Computed values

PBE+U run on TiSi2O6 (C222), N substituting for O (next to 2 Si), 16.7% N finished: net spin moment of the cell = 1 μB, largest spin moment on one atom = 0.519 μB
r2SCAN meta-GGA run on Hf2ZrTiO8 (Pm), Cl substituting for O (site 1 of 8), 1 in 16 finished: net spin moment of the cell = 1 μB, largest spin moment on one atom = 0.130 μB
PBE+D3(BJ) run on In3Ga4AlSe8 (P3m1), Hg substituting for Ga (site 1 of 4), 25% Hg (remark: doubtful) finished: net spin moment of the cell = 0.156 μB, largest spin moment on one atom = 0.096 μB
GGA-PBEsol run on SnC (tin monocarbide) (No. 186), neutral carbon vacancy defect (site 4 of 4), 48-atom cell (remark: doubtful) finished: net spin moment of the cell = 0.246 μB, largest spin moment on one atom = 0.021 μB
r2SCAN meta-GGA run on InZnScO₄ (No. 160), substitutional gallium on the zinc site, 1 in 4 (remark: doubtful) finished: net spin moment of the cell = 0.124 μB, largest spin moment on one atom = 0.025 μB
GGA-PBE run on willemite-II trisilicon tetranitride (No. 220), substitutional boron on the silicon site, 1 in 12 finished: net spin moment of the cell = 0.999 μB, largest spin moment on one atom = 0.074 μB
GGA-PBE run on Al8P3As5 (Cm), neutral Al vacancy (site 5 of 8), 32-atom cell (remark: doubtful: the moment doesn't fit the electron count, so bands are partly filled on this k-mesh) finished: net spin moment of the cell = 1.113 μB, largest spin moment on one atom = 0.119 μB
DFT-LDA run on ordered Ge₁.₅Si₁.₅N₄ (No. 9), substitutional vanadium on the germanium site (site 2 of 3), 1 in 6 (remark: doubtful) finished: net spin moment of the cell = 1 μB